Calculated properties

compound	symmetry	system	functional	IP [eV]
MgNiSnO4(101) surface	Imma, no. 74	a half-occupied layer of Ni termination above Mg, from the bulk band edges	hybrid DFT (HSE06)	5.0